Task: estimate the LDA result for InZnPtBa in R3m, no. 160 (ε = +1.5% along [0001], all other strain components zero).
Answer: average DOS within approximately ±0.2 eV of the Fermi level 0.492 states/eV per atom, avg. Fermi velocity v_F 4.816 10⁵ m/s, E(ε) − E(0) 0.956 meV per atom and tension-positive uniaxial stress 1.028 GPa

Task: estimate the SevenNet-0 (machine-learned potential) result for SnPbGe3Si3 in Pm.
Answer: G_Hill 14.56 GPa, Young's modulus E in the Hill approximation 40.12 GPa, max. Γ phonon freq. (computed cell) 338.5 cm⁻¹, energy relative to the composition-weighted average of Sn2Ge3Si3 and Pb2Ge3Si3 in their Amm2 forms 4.984 meV per atom, isotropic Poisson ratio (VRH) 0.378 and longitudinal sound velocity v_l (polycrystalline) 3.847 km s⁻¹

Q: What does PBEsol give for Ca2OTe in I-42d, no. 122?
A: The effective mass of electrons is 0.26 m_0.

Q: What does r2SCAN give for PtZrGe in F-43m, no. 216 ((001) biaxial strain, ε_∥ = -4.5%, ε_⊥ = 0)?
A: The E(ε) − E(0) is 98.24 meV per atom and the average in-plane stress (tensile positive) is -19.71 GPa.